Calculated properties

DFT-LDA run on In6Te5S, sheet (remark: doubtful) finished: ionization potential = 5.77 eV
GGA-PBE run on layered hexagonal AlN(10-10) in P63/mmc, 14.3 Å film finished: ionization potential = 4.60 eV [measured: AlN (P63mc): ionisation energy = 9.5 eV (air-exposed epitaxial film, unchanged after sputter and anneal, synchrotron ARUPS)]